First-principles data

Crystal; Symmetry; Case; Theory; Remark; Result
C6H4Br2O2Se; Pc; at 2 GPa; r²SCAN+D3(BJ); -; "distance from O to its farthest first-shell neighbor 1.445 Å; ΔV/V_0 -10.99 %"
C22H10Cl4N2; P-1; at 2 GPa; SOGGA; doubtful; hole eff. mass (directional harmonic avg.) 1.683 m_0
ordered PbS0.25Se0.5Te0.25; F222; under biaxial strain of +1.5% in the (110) plane; GFN1-xTB (tight binding); -; "strain-induced change in total energy 6.469 meV/atom; average in-plane stress (tensile positive) 2.544 GPa"
LiAl2NbO6; R3; -; r2SCAN; -; heat of formation -3.03 eV atom⁻¹
Sc4Ag2LiAl; R-3m; -; MS-PBEl; -; N(E) within ~0.2 eV of E_F 0.838 states/eV per atom
HfAuNi4; F-43m; -; PET-OMat-S (machine-learned potential); without LO-TO splitting; highest optical phonon frequency at Γ 369 1/cm
YNaO2; P63/mmc; -; LDA; -; heat of formation -3.00 eV atom⁻¹
Zr5Ru4In; P4/mmm; -; HSEsol+SOC; doubtful; N(E) within ~0.2 eV of E_F 0.208 states/eV per atom